Relaxed structures from a DFT study of these cases:
- an O vacancy with added H near the interface of HfO2/SiO2 on Si(001)
- an O vacancy near the interface of HfO2/SiO2 on Si(001)

They can include metastable forms and reference structures, such as a clean host or a free molecule. Learned potentials proposed many of the starting structures, and made any amorphous part.

A periodic cell (H5Hf33O129Si122, charge -1), relaxed in r2SCAN:
289
Lattice="10.8885 0 0 0 10.8885 0 1.0762 -0.3654 37.9438" pbc="T T T"
O 2.868 2.736 0.106
O 8.331 8.118 0.16
Si 9.473 9.276 0.246
Si 4.046 3.862 0.271
Si 1.607 1.741 0.405
Si 2.017 7.057 0.362
Si 4.116 9.393 0.393
Si 7.214 6.98 0.481
Si 7.525 1.806 0.553
Si 9.197 3.586 0.583
Si 0.256 8.158 1.524
Si 2.844 0.057 1.592
Si 5.689 2.788 1.632
Si 8.498 0.028 1.697
Si 3.041 5.472 1.701
Si 5.646 8.206 1.722
Si 0.117 2.776 1.835
Si 8.326 5.394 1.774
Si 4.287 1.385 2.956
Si 9.8 6.803 2.979
Si 1.546 9.54 2.979
Si 7.048 9.582 3.029
Si 6.944 4.111 3.136
Si 1.576 4.169 3.055
Si 4.356 6.814 3.107
Si 9.8 1.304 3.175
Si 5.645 0.036 4.369
Si 2.947 2.749 4.356
Si 8.365 2.715 4.423
Si 0.229 5.501 4.426
Si 2.927 8.199 4.369
Si 8.419 8.175 4.351
Si 0.275 -0.041 4.473
Si 5.66 5.474 4.507
Si 4.299 9.551 5.749
Si 1.626 1.384 5.766
Si 6.997 1.373 5.768
Si 4.272 4.09 5.782
Si 9.748 4.101 5.76
Si 7.067 6.841 5.779
Si 1.584 6.856 5.769
Si 9.752 9.509 5.776
Si 2.966 0.033 7.143
Si 8.381 0.006 7.098
Si 0.236 2.737 7.113
Si 5.651 2.739 7.125
Si 2.932 5.48 7.115
Si 8.396 5.457 7.143
Si 0.219 8.172 7.149
Si 5.677 8.193 7.118
Si 4.328 1.39 8.513
Si 9.74 1.372 8.461
Si 1.587 4.122 8.471
Si 7.012 4.089 8.489
Si 4.312 6.814 8.48
Si 9.744 6.819 8.511
Si 1.586 9.546 8.485
Si 7.043 9.551 8.481
Si 5.709 0.02 9.844
Si 11.076 -0.005 9.826
Si 8.372 2.711 9.837
Si 2.975 2.799 9.833
Si 11.099 5.449 9.838
Si 2.966 8.196 9.834
Si 5.658 5.446 9.857
Si 8.378 8.19 9.867
Si 1.584 1.393 11.079
Si 9.709 4.099 11.173
Si 1.569 6.837 11.161
Si 7.005 6.822 11.212
Si 4.38 9.531 11.187
Si 7.045 1.35 11.258
Si 4.328 4.114 11.287
Si 9.717 9.554 11.262
Si 3.01 0.098 12.396
Si 11.08 2.682 12.437
Si 5.734 2.732 12.64
Si 8.367 5.469 12.555
Si 2.938 5.56 12.559
Si 5.678 8.153 12.64
Si 11.126 8.191 12.563
Si 8.342 -0.032 12.703
Si 1.564 4.068 13.708
Si 1.694 9.622 13.73
Si 4.328 1.335 13.923
Si 9.792 1.358 13.937
Si 9.743 6.833 13.92
Si 7.012 4.186 14.003
Si 4.255 6.875 14.037
Si 7.01 9.45 14.148
Si 0.607 0.233 15.141
Si 2.713 2.583 15.061
Si 5.024 4.931 15.104
Si 10.95 5.197 15.06
Si 8.709 3.031 15.163
Si 3.296 8.75 15.195
Si 5.105 10.389 15.217
Si 8.24 7.823 15.463
O 1.631 1.425 15.571
O 9.848 4.116 15.691
H 7.205 6.796 15.723
H 0.84 5.824 16.155
O 8.12 2.281 16.502
O 3.021 3.312 16.491
H 5.382 -0.074 16.623
O 11.235 10.294 16.551
O 5.24 5.412 16.716
O 2.495 8.649 16.674
O 8.896 8.123 16.975
Si 1.304 9.386 17.509
Si 7.84 2.736 18.02
Si 2.574 3.416 18.021
O 10.034 5.951 18.009
O 6.419 3.508 18.063
O 1.045 3.994 18.133
Si 5.305 4.683 18.135
Si 9.792 7.545 18.194
O 11.225 8.297 18.23
O 9.194 3.511 18.526
O 2.692 1.956 18.688
O 3.801 4.291 18.667
Si 10.476 4.527 18.655
O 2 10.283 18.675
O 7.535 1.455 18.94
O 5.935 5.631 19.305
Si 2.062 0.759 19.539
O 9.017 7.768 19.645
O 11.429 1.242 19.89
O 6.657 10.077 19.99
O 10.694 4.779 20.236
Si 7.531 0.548 20.254
O 9.109 0.229 20.526
Si 6.369 5.202 20.804
O 2.9 0.555 20.908
Si 10.387 1.023 21.074
O 7.811 4.548 21.106
Si 9.192 8 21.237
Hf 5.991 8.797 21.303
O 5.269 4.165 21.437
O 6.361 6.665 21.537
O 7.036 1.242 21.626
O 10.351 8.963 21.634
O 3.236 5.764 21.678
Hf 9.701 4.468 21.831
O 10.035 2.419 21.909
O 4.142 8.237 21.916
O 9.315 6.589 22.096
O 7.841 8.572 22.06
O 2.834 3.147 22.176
Si 3.876 4.368 22.193
O 1.541 7.704 22.171
O 11.067 0.293 22.357
Si 3.003 7.189 22.387
O 5.398 10.273 22.576
Hf 3.128 1.036 22.799
Hf 0.689 9.243 23.147
O 11.279 4.819 23.158
Hf 7.571 6.634 23.335
O 2.584 9.956 23.317
Hf 6.568 0.862 23.516
O 4.89 1.961 23.582
O 1.584 1.825 23.76
O 6.459 5.005 23.831
O 3.834 4.599 23.856
Hf 10.429 1.551 23.963
O 8.4 1.988 24.002
O 8.849 4.871 23.967
O 3.337 7.204 24.063
O 5.874 7.613 24.065
Hf 4.442 9.192 24.126
Hf 1.837 3.839 24.18
Hf 10.421 6.04 24.736
O 11.453 7.836 24.68
O 10.623 10.612 24.745
O 8.719 7.459 24.794
O 6.216 10.158 24.888
Hf 7.496 3.61 25.017
Hf 5.031 5.923 24.992
O 3.711 0.347 25.07
O 10.987 3.083 25.27
O 6.572 1.679 25.541
O 1.37 5.488 25.476
Hf 4.533 2.205 25.717
O 2.71 3.02 25.91
O 5.581 4.015 25.946
Hf 2.152 7.324 26.016
O 3.711 8.779 26.035
O 6.692 6.277 26.334
O 3.752 6.026 26.517
O 8.596 9.775 26.526
O 9.78 6.001 26.613
Hf 6.814 -0.233 26.748
Hf 8.29 7.592 26.784
Hf 10.515 10.424 26.795
O 1.449 0.781 26.855
O 7.989 3.762 26.912
O 1.277 9.128 26.875
Hf 3.017 10.481 26.906
O 9.917 1.456 27.039
Hf 0.933 2.721 27.16
O 4.686 0.903 27.357
O 6.481 8.831 27.555
Hf 6.503 4.922 27.898
O 9.969 7.953 28.02
O 1.942 6.912 28.078
O 7.259 1.141 28.19
O 10.383 3.919 28.205
O 2.231 3.801 28.325
Hf 8.87 2.501 28.38
O 4.895 3.683 28.47
Hf 3.376 5.478 28.5
O 8.017 6.178 28.555
Hf 9.949 5.861 28.75
O 5.219 6.4 28.853
O 2.768 9.728 28.871
O 10.612 10.34 28.88
Hf 0.83 8.518 28.979
Hf 5.59 1.885 29.205
O 0.918 1.874 29.351
O 7.293 3.474 29.406
Hf 5.756 8.341 29.386
O 5.404 10.499 29.668
O 3.719 1.515 29.896
O 11.063 6.942 30.112
Hf 2.35 2.978 30.202
O 9.272 1.887 30.274
O 2.897 5.119 30.385
O 7.373 8.215 30.363
Hf 3.598 10.373 30.524
Hf 10.893 0.497 30.587
O 9.531 4.672 30.737
O 4.397 8.481 30.888
O 0.916 9.367 30.887
O 5.843 2.508 31.237
Hf 7.922 3.25 31.396
O 1.937 0.862 31.605
O 1.047 3.692 31.655
Si 7.704 8.409 31.932
Si 10.569 4.509 31.957
O 3.494 3.384 32.071
O 7.064 4.935 32.068
Hf 11.159 7.873 32.139
O 9.165 7.847 32.191
O 9.873 0.098 32.276
O 2.388 7.216 32.254
O 7.456 9.957 32.307
Si 4.824 2.602 32.512
Hf 2.506 5.188 32.463
O 7.799 1.71 32.622
O 11.228 5.819 32.621
O 6.494 7.595 32.749
O 3.2 9.841 32.699
Si 8.4 0.251 32.92
O 4.253 1.117 32.876
O 4.718 5.948 32.941
Si 2.737 0.479 32.994
Hf 4.048 7.957 32.956
O 9.747 3.598 33.057
Si 6.368 5.942 33.089
O 5.438 3.317 33.841
O 11.186 8.73 33.921
O 1.916 0.781 34.312
O 2.431 5.206 34.42
O 8.251 0.07 34.541
O 7.18 5.841 34.498
Si 9.972 3.444 34.722
O 3.405 7.625 34.809
O 11.5 2.888 35.05
O 8.774 2.516 35.241
O 9.249 7.473 35.222
O 3.479 2.547 35.309
O 9.63 4.921 35.268
Si 1.948 1.963 35.438
Si 5.106 2.803 35.372
Si 2.432 6.461 35.44
Si 10.745 8.148 35.355
O 6.188 1.571 35.514
Si 8.478 6.068 35.467
Si 7.802 1.246 35.556
O 11.811 6.986 35.713
O 5.439 3.817 36.603
O 10.804 9.235 36.587
O 1.86 1.277 36.898
O 2.861 5.896 36.899
O 8.158 0.786 37.05
O 7.859 6.003 36.963
H 5.838 9.595 37.12
H 10.754 3.637 37.192
O 4.112 7.889 37.853

A periodic cell (H5Hf33O129Si122, charge -1), relaxed in r2SCAN:
289
Lattice="10.8885 0 0 0 10.8885 0 1.0762 -0.3654 37.9438" pbc="T T T"
O 2.883 2.747 0.108
O 8.35 8.126 0.158
Si 9.489 9.287 0.249
Si 4.062 3.874 0.274
Si 1.623 1.752 0.411
Si 2.033 7.069 0.37
Si 4.131 9.404 0.397
Si 7.231 6.991 0.485
Si 7.54 1.816 0.561
Si 9.215 3.595 0.587
Si 0.274 8.172 1.531
Si 2.861 0.07 1.598
Si 5.706 2.804 1.64
Si 8.518 0.039 1.703
Si 3.063 5.484 1.709
Si 5.666 8.221 1.725
Si 0.136 2.789 1.842
Si 8.347 5.406 1.776
Si 4.306 1.399 2.965
Si 9.818 6.814 2.985
Si 1.566 9.553 2.987
Si 7.067 9.593 3.035
Si 6.968 4.127 3.142
Si 1.596 4.18 3.063
Si 4.381 6.829 3.113
Si 9.821 1.316 3.182
Si 5.665 0.051 4.375
Si 8.387 2.729 4.429
Si 2.967 2.762 4.368
Si 0.252 5.515 4.432
Si 2.951 8.213 4.375
Si 8.437 8.186 4.357
Si 0.295 -0.028 4.484
Si 5.693 5.497 4.514
Si 1.646 1.395 5.783
Si 7.019 1.388 5.773
Si 4.301 4.113 5.78
Si 9.772 4.114 5.769
Si 1.607 6.871 5.774
Si 7.097 6.859 5.805
Si 9.769 9.518 5.78
Si 4.321 9.567 5.758
Si 8.4 0.017 7.101
Si 0.255 2.752 7.128
Si 5.678 2.763 7.124
Si 2.964 5.501 7.115
Si 5.699 8.217 7.138
Si 2.99 0.043 7.159
Si 8.435 5.472 7.165
Si 0.24 8.184 7.152
Si 4.361 1.414 8.511
Si 9.755 1.376 8.467
Si 1.624 4.144 8.467
Si 7.042 4.101 8.499
Si 4.329 6.838 8.495
Si 9.793 6.832 8.536
Si 1.601 9.549 8.493
Si 7.068 9.574 8.501
Si 11.089 -0.003 9.832
Si 8.399 2.72 9.846
Si 2.997 2.81 9.833
Si 5.734 0.067 9.851
Si 0.293 5.472 9.856
Si 5.694 5.476 9.853
Si 2.981 8.218 9.855
Si 8.394 8.188 9.871
Si 1.6 1.403 11.07
Si 9.788 4.093 11.14
Si 7.022 6.83 11.237
Si 1.632 6.851 11.238
Si 4.377 9.599 11.172
Si 7.071 1.375 11.294
Si 4.36 4.139 11.271
Si 9.732 9.548 11.27
Si 3.004 0.126 12.389
Si 11.108 2.673 12.416
Si 8.42 5.457 12.5
Si 3.022 5.548 12.624
Si 5.691 8.192 12.6
Si 11.131 8.185 12.6
Si 8.347 -0.041 12.713
Si 5.724 2.758 12.653
Si 1.564 4.069 13.708
Si 1.7 9.644 13.739
Si 4.315 1.346 13.939
Si 9.826 1.334 13.913
Si 7.148 4.13 13.948
Si 9.724 6.805 13.925
Si 4.315 6.973 14.065
Si 6.989 9.439 14.141
Si 6.434 6.204 14.644
Si 0.598 0.231 15.138
Si 2.656 2.554 15.063
Si 10.952 5.187 15.066
Si 8.767 2.963 15.175
Si 3.271 8.803 15.236
Si 5.111 10.42 15.236
Si 8.066 7.675 15.362
O 1.6 1.435 15.631
O 9.888 4.066 15.702
H 0.848 5.812 16.16
O 3.079 3.382 16.43
H 4.26 5.461 16.393
O 8.139 2.221 16.504
O 11.176 10.308 16.541
H 5.413 -0.037 16.633
O 2.436 8.665 16.694
O 4.912 5.737 17.045
O 8.628 7.862 16.951
Si 1.19 9.35 17.5
O 6.416 3.643 17.82
Si 7.779 2.765 17.977
Si 2.564 3.309 17.968
O 10.014 5.86 17.998
O 1.039 3.902 18.102
Si 9.652 7.433 18.134
O 11.053 8.245 18.093
Si 5.226 4.672 18.218
O 2.624 1.786 18.491
O 9.16 3.456 18.533
Si 10.469 4.445 18.64
O 3.792 4.072 18.745
O 1.824 10.179 18.755
O 7.324 1.575 18.968
O 5.908 5.529 19.405
Si 2.005 0.71 19.509
O 8.944 7.686 19.62
O 11.428 1.308 19.911
O 6.634 10.102 19.985
Si 7.473 0.6 20.233
O 10.702 4.708 20.218
O 9.075 0.322 20.404
O 2.887 0.576 20.862
Si 6.368 5.158 20.897
Si 10.346 1.053 21.053
O 7.816 4.517 21.165
Si 9.179 7.973 21.198
Hf 5.993 8.8 21.294
O 5.279 4.114 21.526
O 10.358 8.938 21.538
O 7.034 1.241 21.646
O 6.36 6.648 21.571
O 3.26 5.751 21.68
Hf 9.721 4.473 21.835
O 10.012 2.425 21.929
O 4.145 8.232 21.909
O 7.846 8.569 22.039
O 9.315 6.585 22.096
O 1.544 7.688 22.145
O 2.812 3.146 22.191
Si 3.865 4.354 22.228
O 10.972 0.266 22.334
Si 3.007 7.18 22.378
O 5.395 10.265 22.571
Hf 3.111 1.029 22.77
Hf 0.666 9.224 23.099
O 11.282 4.827 23.163
O 2.554 9.955 23.278
Hf 7.574 6.64 23.351
Hf 6.555 0.856 23.527
O 4.869 1.947 23.58
O 1.557 1.797 23.733
O 6.457 5.011 23.845
O 3.811 4.591 23.884
Hf 10.406 1.528 23.962
O 8.384 1.978 24.016
O 8.847 4.873 23.983
O 3.331 7.2 24.054
O 5.869 7.616 24.078
Hf 4.426 9.188 24.118
Hf 1.815 3.816 24.188
O 11.452 7.828 24.65
Hf 10.415 6.039 24.746
O 10.614 10.589 24.737
O 8.72 7.467 24.804
O 6.197 10.154 24.892
Hf 7.488 3.608 25.023
Hf 5.025 5.924 25.001
O 3.69 0.33 25.057
O 10.978 3.064 25.266
O 6.555 1.675 25.545
O 1.359 5.477 25.485
Hf 4.519 2.196 25.709
O 2.691 2.999 25.911
O 5.568 4.008 25.95
Hf 2.14 7.318 26.01
O 3.697 8.771 26.025
O 6.685 6.272 26.342
O 3.742 6.027 26.52
O 8.579 9.775 26.531
O 9.774 6.002 26.623
Hf 6.794 -0.238 26.754
Hf 8.28 7.592 26.794
Hf 10.503 10.416 26.79
O 1.433 0.77 26.855
O 7.979 3.759 26.916
O 1.262 9.116 26.868
Hf 3.002 10.473 26.897
O 9.904 1.448 27.039
Hf 0.922 2.711 27.167
O 4.67 0.894 27.349
O 6.469 8.824 27.558
Hf 6.494 4.917 27.907
O 9.954 7.955 28.026
O 1.929 6.908 28.074
O 7.245 1.137 28.191
O 10.372 3.913 28.206
O 2.223 3.798 28.324
Hf 8.859 2.494 28.381
O 4.886 3.68 28.48
Hf 3.364 5.477 28.501
O 8.009 6.174 28.564
Hf 9.942 5.856 28.756
O 5.209 6.397 28.857
O 2.76 9.72 28.863
O 10.608 10.337 28.878
Hf 0.822 8.515 28.977
Hf 5.58 1.881 29.209
O 0.915 1.871 29.351
O 7.288 3.472 29.41
Hf 5.748 8.338 29.392
O 5.391 10.494 29.665
O 3.71 1.51 29.898
O 11.057 6.94 30.113
Hf 2.346 2.978 30.205
O 9.268 1.882 30.274
O 2.886 5.12 30.386
O 7.368 8.221 30.366
Hf 3.582 10.366 30.522
Hf 10.889 0.493 30.587
O 9.531 4.667 30.741
O 4.387 8.478 30.889
O 0.921 9.365 30.885
O 5.842 2.501 31.239
Hf 7.92 3.248 31.399
O 1.933 0.861 31.608
O 1.046 3.688 31.66
Si 7.704 8.411 31.936
Si 10.569 4.507 31.961
O 3.498 3.386 32.069
O 7.063 4.933 32.071
Hf 11.16 7.872 32.141
O 9.166 7.849 32.19
O 9.872 0.095 32.277
O 2.388 7.214 32.259
O 7.455 9.956 32.316
Si 4.824 2.6 32.515
Hf 2.507 5.187 32.47
O 7.8 1.709 32.626
O 11.229 5.818 32.621
O 3.197 9.841 32.699
O 6.494 7.594 32.751
Si 8.401 0.251 32.927
O 4.249 1.117 32.88
O 4.719 5.949 32.946
Si 2.735 0.479 32.997
Hf 4.048 7.957 32.961
O 9.748 3.598 33.063
Si 6.37 5.942 33.094
O 5.442 3.316 33.842
O 11.191 8.73 33.922
O 1.918 0.784 34.318
O 2.434 5.21 34.427
O 8.257 0.074 34.548
O 7.186 5.844 34.501
Si 9.978 3.447 34.729
O 3.407 7.629 34.812
O 11.506 2.89 35.054
O 8.779 2.52 35.248
O 9.255 7.479 35.223
O 3.485 2.551 35.31
O 9.636 4.925 35.271
Si 1.955 1.966 35.443
Si 5.113 2.806 35.377
Si 2.437 6.465 35.448
Si 10.751 8.153 35.359
O 6.195 1.574 35.519
Si 8.484 6.073 35.471
Si 7.808 1.249 35.566
O 11.815 6.989 35.718
O 5.449 3.824 36.602
O 10.816 9.243 36.587
O 1.873 1.283 36.906
O 2.871 5.906 36.907
O 7.869 6.012 36.968
O 8.166 0.793 37.059
H 5.85 9.607 37.123
H 10.771 3.642 37.195
O 4.129 7.899 37.856

A periodic cell (H5Hf33O129Si122, net moment 1 μB), relaxed in r2SCAN:
289
Lattice="10.8885 0 0 0 10.8885 0 1.0762 -0.3654 37.9438" pbc="T T T"
O 2.888 2.752 0.123
O 8.353 8.132 0.175
Si 9.495 9.29 0.243
Si 4.067 3.878 0.267
Si 1.626 1.756 0.406
Si 2.039 7.071 0.361
Si 4.139 9.408 0.394
Si 7.234 6.993 0.48
Si 7.546 1.82 0.552
Si 9.221 3.601 0.583
Si 0.28 8.175 1.525
Si 2.867 0.075 1.594
Si 5.713 2.809 1.635
Si 8.524 0.044 1.698
Si 3.069 5.489 1.704
Si 5.671 8.224 1.724
Si 0.14 2.793 1.839
Si 8.351 5.408 1.775
Si 4.312 1.403 2.958
Si 9.825 6.819 2.979
Si 1.572 9.557 2.982
Si 7.074 9.599 3.03
Si 6.972 4.13 3.14
Si 1.602 4.185 3.056
Si 4.386 6.832 3.111
Si 9.825 1.321 3.178
Si 5.672 0.055 4.37
Si 8.393 2.734 4.426
Si 2.973 2.766 4.361
Si 0.258 5.519 4.427
Si 2.956 8.217 4.371
Si 8.445 8.192 4.351
Si 0.303 -0.023 4.477
Si 5.697 5.5 4.514
Si 1.652 1.4 5.777
Si 7.026 1.391 5.768
Si 4.304 4.114 5.777
Si 9.779 4.118 5.763
Si 1.614 6.875 5.769
Si 7.105 6.865 5.798
Si 9.779 9.524 5.774
Si 4.328 9.571 5.752
Si 8.41 0.023 7.096
Si 0.262 2.757 7.123
Si 5.684 2.765 7.121
Si 2.969 5.503 7.112
Si 0.249 8.192 7.147
Si 5.707 8.223 7.131
Si 2.997 0.048 7.153
Si 8.444 5.478 7.158
Si 4.364 1.419 8.509
Si 9.764 1.381 8.464
Si 1.628 4.146 8.468
Si 7.047 4.109 8.491
Si 4.338 6.841 8.487
Si 9.801 6.839 8.53
Si 1.608 9.558 8.491
Si 7.078 9.582 8.494
Si 11.101 0.007 9.834
Si 8.399 2.726 9.84
Si 3.004 2.815 9.832
Si 5.747 0.074 9.853
Si 0.299 5.482 9.861
Si 5.696 5.476 9.852
Si 2.989 8.216 9.851
Si 8.415 8.207 9.866
Si 1.612 1.411 11.078
Si 9.782 4.101 11.135
Si 7.037 6.845 11.212
Si 1.645 6.856 11.244
Si 4.389 9.596 11.166
Si 7.077 1.389 11.3
Si 4.365 4.138 11.273
Si 9.746 9.559 11.273
Si 3.02 0.128 12.409
Si 11.113 2.688 12.43
Si 8.44 5.475 12.494
Si 3.042 5.549 12.637
Si 5.704 8.226 12.586
Si 11.144 8.197 12.602
Si 8.362 -0.029 12.715
Si 5.726 2.773 12.667
Si 1.57 4.084 13.721
Si 1.718 9.639 13.749
Si 9.826 1.352 13.922
Si 9.743 6.815 13.929
Si 4.328 1.355 13.959
Si 7.138 4.18 13.956
Si 4.364 6.972 14.067
Si 6.998 9.468 14.147
Si 6.331 6.098 15
Si 2.657 2.562 15.082
Si 10.959 5.199 15.092
Si 0.599 0.228 15.152
Si 8.76 2.986 15.186
Si 3.294 8.792 15.251
Si 5.122 10.425 15.263
Si 8.065 7.676 15.368
O 1.603 1.434 15.626
O 9.89 4.078 15.707
H 0.853 5.829 16.182
O 3.056 3.394 16.449
O 8.125 2.23 16.495
H 4.087 5.325 16.496
O 11.185 10.297 16.544
H 5.434 -0.037 16.658
O 2.442 8.65 16.69
O 8.625 7.851 16.94
O 4.868 5.617 16.984
Si 1.196 9.334 17.509
O 6.409 3.622 17.829
Si 7.775 2.743 17.989
Si 2.538 3.293 17.994
O 9.991 5.846 17.986
O 1.02 3.896 18.106
Si 9.646 7.421 18.14
O 11.051 8.222 18.07
Si 5.214 4.631 18.243
O 2.607 1.766 18.486
O 9.155 3.44 18.529
Si 10.452 4.44 18.658
O 3.772 4.059 18.762
O 1.83 10.16 18.755
O 7.317 1.543 18.953
O 5.893 5.534 19.387
Si 1.999 0.691 19.523
O 8.936 7.691 19.608
O 11.418 1.282 19.907
O 6.619 10.087 19.979
Si 7.463 0.579 20.235
O 10.69 4.717 20.223
O 9.066 0.309 20.392
O 2.886 0.565 20.865
Si 6.367 5.166 20.889
Si 10.332 1.042 21.054
O 7.811 4.512 21.129
Si 9.173 7.976 21.194
Hf 5.981 8.804 21.314
O 5.273 4.122 21.508
O 10.364 8.931 21.515
O 7.027 1.231 21.64
O 6.365 6.655 21.553
O 3.253 5.749 21.672
Hf 9.705 4.467 21.848
O 10.003 2.422 21.913
O 4.131 8.228 21.884
O 7.847 8.579 22.037
O 9.3 6.583 22.079
O 1.534 7.68 22.144
O 2.818 3.138 22.183
Si 3.863 4.353 22.223
O 10.949 0.258 22.336
Si 3 7.178 22.372
O 5.37 10.277 22.574
Hf 3.116 1.025 22.782
Hf 0.658 9.217 23.097
O 11.277 4.822 23.156
O 2.543 9.95 23.275
Hf 7.572 6.652 23.353
Hf 6.551 0.857 23.532
O 4.87 1.955 23.583
O 1.55 1.794 23.721
O 6.455 5.019 23.83
O 3.808 4.594 23.876
Hf 10.401 1.524 23.967
O 8.379 1.983 24.006
O 8.843 4.875 23.968
O 3.33 7.204 24.046
O 5.864 7.627 24.057
Hf 4.414 9.194 24.125
Hf 1.812 3.813 24.184
O 11.448 7.824 24.648
Hf 10.414 6.034 24.748
O 10.612 10.587 24.738
O 8.722 7.468 24.801
O 6.193 10.156 24.89
O 3.685 0.33 25.045
Hf 7.481 3.611 25.018
Hf 5.022 5.928 24.992
O 10.976 3.065 25.262
O 6.555 1.677 25.543
O 1.36 5.475 25.479
Hf 4.518 2.199 25.713
O 2.689 2.997 25.903
O 5.564 4.011 25.935
Hf 2.137 7.316 26.009
O 3.695 8.771 26.026
O 6.685 6.272 26.329
O 3.742 6.028 26.513
O 8.576 9.775 26.528
O 9.772 5.999 26.62
Hf 6.79 -0.242 26.757
Hf 8.278 7.594 26.794
Hf 10.498 10.414 26.792
O 1.43 0.771 26.851
O 7.977 3.759 26.908
O 1.259 9.115 26.865
Hf 2.997 10.473 26.898
O 9.901 1.449 27.033
Hf 0.919 2.711 27.166
O 4.668 0.888 27.343
O 6.47 8.817 27.555
Hf 6.493 4.919 27.901
O 9.953 7.954 28.022
O 1.926 6.905 28.07
O 7.243 1.137 28.188
O 10.37 3.913 28.204
O 2.224 3.795 28.32
Hf 8.857 2.494 28.377
O 4.888 3.673 28.464
Hf 3.362 5.476 28.497
O 8.006 6.177 28.557
Hf 9.939 5.856 28.756
O 5.208 6.393 28.851
O 2.756 9.721 28.859
O 10.606 10.336 28.877
Hf 11.709 8.515 28.976
Hf 5.58 1.881 29.207
O 0.913 1.871 29.347
O 7.287 3.475 29.405
Hf 5.75 8.334 29.391
O 5.389 10.489 29.657
O 3.711 1.509 29.896
O 11.055 6.941 30.112
Hf 2.345 2.976 30.203
O 9.265 1.882 30.27
O 2.889 5.117 30.382
O 7.37 8.219 30.366
Hf 3.583 10.364 30.517
Hf 10.888 0.494 30.585
O 9.53 4.669 30.74
O 4.387 8.475 30.886
O 0.921 9.366 30.882
O 5.843 2.501 31.235
Hf 7.919 3.249 31.395
O 1.933 0.863 31.607
O 1.047 3.69 31.657
Si 7.704 8.413 31.936
Si 10.569 4.509 31.959
O 3.498 3.387 32.068
O 7.065 4.933 32.073
Hf 11.16 7.872 32.137
O 9.166 7.852 32.195
O 9.873 0.097 32.276
O 2.389 7.215 32.258
O 7.454 9.959 32.315
Si 4.825 2.601 32.512
Hf 2.508 5.189 32.465
O 7.802 1.714 32.629
O 11.229 5.82 32.62
O 3.199 9.842 32.696
O 6.494 7.596 32.751
Si 8.401 0.253 32.924
O 4.251 1.12 32.883
O 4.72 5.949 32.947
Si 2.738 0.48 32.994
Hf 4.05 7.958 32.956
O 9.751 3.599 33.063
Si 6.371 5.944 33.092
O 5.443 3.317 33.84
O 11.198 8.728 33.922
O 1.922 0.785 34.318
O 2.432 5.21 34.425
O 8.259 0.075 34.547
O 7.187 5.846 34.502
Si 9.98 3.449 34.725
O 3.41 7.631 34.812
O 11.507 2.892 35.06
O 9.259 7.48 35.232
O 8.785 2.522 35.254
O 3.488 2.553 35.32
O 9.639 4.926 35.274
Si 1.957 1.969 35.439
Si 5.116 2.808 35.371
Si 2.439 6.466 35.442
Si 10.756 8.152 35.356
O 6.198 1.578 35.524
Si 8.487 6.073 35.466
Si 7.812 1.252 35.56
O 11.82 6.992 35.73
O 5.452 3.826 36.602
O 10.818 9.245 36.587
O 1.875 1.287 36.907
O 2.879 5.907 36.904
O 7.874 6.013 36.969
O 8.168 0.794 37.058
H 5.862 9.613 37.125
H 10.785 3.657 37.198
O 4.135 7.904 37.861
